{"formula": "clean (001) face of HfO₂ in the monoclinic phase", "case": "O atom (bonded to H and O; donating an H bond to O) of intact adsorbed H2O2, adsorbed at an areal density of 0.95/nm²", "xc": "PBEsol ΔSCF on r²SCAN+rVV10 geometries", "remark": "not checked against measurements; the surface is metastable, as it has a lower form; at best metastable, as a reacted form is lower; a bond of the surface opens; less sure, as electrons probably drifted into a level that the hole pulls down", "core-level O 1s binding-energy shift (relative to O bonded to H and O in gaseous H2O2) [eV]": -1.81}
{"formula": "wurtzite ZnO", "sg": "P63mc", "case": "Al on Zn's site next to Cu on Zn's site, charge 0, atom: O with 1 Al at 1.80 Å and 3 Zn at 2.02 to 2.03 Å, 1.8 Å from the defect", "xc": "HSE06 ΔSCF on r²SCAN geometries", "remark": "such values missed their lab check", "core-level O 1s binding-energy shift (relative to the perfect crystal) [eV]": 0.67}